First-principles data

With rVV10, we obtain for WMo2STe3Se2 (space group Cm, monoclinic) ((001)-plane biaxial strain: -3%) a softest optical mode frequency at q = 0 (negative if unstable) of 81.89 cm-1.

With Stillinger-Weber (force field), we obtain for CdHg4Te5 (space group I-4m2, tetragonal) a softest optical mode frequency at q = 0 (negative if unstable) of 30.51 cm-1.

With HSE06, we obtain for Cd2ZnSeTe2 (space group I-4m2, tetragonal) (+3.6% [001]/[100] shear strain) a softest optical mode frequency at q = 0 (negative if unstable) of 43.26 cm-1.

With PBEsol, we obtain for GaAlNSb (space group Pmc2_1, orthorhombic) a volume of 18.2 Å³ per atom.